Calculated properties

GW (G0W0 from PBEsol) gives YSc2AlN4 (space group Pm) (on the lattice of YGa2AlN4) a calculated band gap of 3.65 eV.